{"compound": "gas-phase reaction SiH2F2 → SiF2 + H2", "method": "CCSD(T)//PBE0-D3(BJ)", "remark": "not checked against measurements", "298 K enthalpy of reaction [kJ/mol]": 144.3}
{"compound": "gas-phase oxidative addition CoCp(CO) + H2O → CoHCp(OH)(CO)", "method": "CCSD(T)//ωB97X-D3(BJ)", "remark": "the same calculation in ωB97M-V missed its lab check on transition metals' reaction enthalpies; a large T1 diagnostic", "H(products) − H(reactants) at 298 K [kJ/mol]": 5.0}
{"compound": "gas-phase N2H4 activation by Co(CO)3 through oxidative addition to yield Co(NH2)2(CO)3", "method": "ωB97M-V//ωB97X-D3(BJ)", "remark": "this method missed its lab check on transition metals' reaction enthalpies", "H(products) − H(reactants) at 298 K [kJ/mol]": -65.1, "Gibbs free energy of the products relative to the reactants at 100 °C and 1 bar [kJ/mol]": -10.7, "Gibbs free energy of the products relative to the reactants at 200 °C and 1 bar [kJ/mol]": 3.6, "Gibbs free energy of the products relative to the reactants at 300 °C and 1 bar [kJ/mol]": 17.6, "Gibbs free energy of the products relative to the reactants at 400 °C and 1 bar [kJ/mol]": 31.2}
{"compound": "the gas-phase reaction TaCl4(O2CH) → TaHCl4 + CO2", "method": "CCSD(T)//PBE0-D3(BJ)", "remark": "not checked against measurements", "molar enthalpy of reaction, Δ_rH_m, at 298 K [kJ/mol]": 125.6}
{"compound": "the gas-phase reaction SiPh(OMe)3 + H2O → Si(OH)(OMe)3 + C6H6", "method": "CCSD(T)//PBE0-D3(BJ)", "remark": "not checked against measurements", "molar enthalpy of reaction, Δ_rH_m, at 298 K [kJ/mol]": -103.8}
{"compound": "the gas-phase reaction SiH2(CH3)2 → Si(CH3)2 + H2", "method": "CCSD(T)//PBE0-D3(BJ)", "remark": "not checked against measurements", "298 K enthalpy of reaction [kJ/mol]": 231.6}
{"compound": "gas-phase reaction Ru(acac)3 → Ru(acac)2 + acac", "system": "acac: acetylacetonate", "method": "ωB97M-V//PBE0-D3(BJ)", "remark": "not checked against measurements", "298 K enthalpy of reaction [kJ/mol]": 312.3}
{"compound": "gas-phase formation of Rh(CH3O)(CO)2 and CH3CHCH2 from Rh(CH2CHCH2)(CO)2 and CH3OH by protonolysis", "method": "PBE0-D3(BJ)//ωB97X-D3(BJ)", "remark": "the same calculation in ωB97M-V missed its lab check on transition metals' reaction enthalpies", "H(products) − H(reactants) at 298 K [kJ/mol]": 108.0}
{"compound": "gas-phase reaction Ir(EtCp)(CO)2 → Ir(CO)2 + EtCp", "method": "PBE0-D3(BJ)", "remark": "not checked against measurements; spin-orbit coupling is treated only roughly", "298 K enthalpy of reaction [kJ/mol]": 389.8, "ΔS at 298 K and 1 bar [J/(mol K)]": 190}
{"compound": "gas-phase formation of SiCl3NHNH2 and H2 from SiHCl3 and N2H4 by protonolysis", "method": "r2SCAN-D4//ωB97X-D3(BJ)", "H(products) − H(reactants) at 298 K [kJ/mol]": -69.8}
{"compound": "gas-phase reaction Al(C2H5)2(CH3O) → Al(C2H5)(CH3O) + C2H5", "method": "RPBE//PBE0-D3(BJ)", "remark": "not checked against measurements", "298 K enthalpy of reaction [kJ/mol]": 267.7}
{"compound": "the gas-phase reaction MoCpMe(CO)3 + H2 → MoHMe(CO)3 + CpH", "method": "ωB97M-V//PBE0-D3(BJ)", "remark": "not checked against measurements", "molar enthalpy of reaction, Δ_rH_m, at 298 K [kJ/mol]": 249.1, "ΔG_rxn at 298 K and 1 bar [kJ/mol]": 224, "ΔG_rxn at 500 K and 1 bar [kJ/mol]": 206, "ΔG_rxn at 700 K and 1 bar [kJ/mol]": 189}
{"compound": "gas-phase reaction Al(N(CH3)2)2(MeCp) → AlH(N(CH3)2)(MeCp) + CH3NCH2", "method": "r2SCAN+rVV10//PBE0-D3(BJ)", "remark": "not checked against measurements", "298 K enthalpy of reaction [kJ/mol]": 151.1}
{"compound": "gas-phase reaction ZrF3 → ZrF2 + F", "method": "ωB97M(2)//PBE0-D3(BJ)", "remark": "not checked against measurements; a ground state's spin is unsure", "298 K enthalpy of reaction [kJ/mol]": 671.5}
{"compound": "the gas-phase oxidative addition Ir(acac) + H2O → IrH(acac)(OH)", "system": "acac: acetylacetonate", "method": "ωB97M-V//ωB97X-D3(BJ)", "remark": "this method missed its lab check on transition metals' reaction enthalpies", "H(products) − H(reactants) at 298 K [kJ/mol]": -177.9, "Gibbs free energy of the products relative to the reactants at 100 °C and 1 bar [kJ/mol]": -124.4, "Gibbs free energy of the products relative to the reactants at 200 °C and 1 bar [kJ/mol]": -109.6, "Gibbs free energy of the products relative to the reactants at 300 °C and 1 bar [kJ/mol]": -95.0, "Gibbs free energy of the products relative to the reactants at 400 °C and 1 bar [kJ/mol]": -80.6}
{"compound": "gas-phase reaction SnF4 + H2S → SnF3(SH) + HF", "method": "CCSD(T)//PBE0-D3(BJ)", "remark": "not checked against measurements", "molar enthalpy of reaction, Δ_rH_m, at 298 K [kJ/mol]": -30.4}